## (2×2) phase of fcc-site O on Ir(111) at 1/4 ML coverage, surface Ir atom (bonded to O and 9 Ir, and to C and Co of the adsorbate; 1.1 Å below the adsorbate-free surface's top heavy atom) beside reacted CoCp(CO)2 (split into C6H5CoO (on Ir) and CO (on Ir)), surface coverage 0.98 nm⁻²
PBEsol ΔSCF on r2SCAN+rVV10 geometries results
remark: its lab check passed, but had no case like this; other products may be lower
core-level Ir 4f7/2 binding energy (from the Fermi level, calibrated to one measured line): 60.96 eV
core-level Ir 4f7/2 binding-energy shift (relative to the substrate's own line): 0.15 eV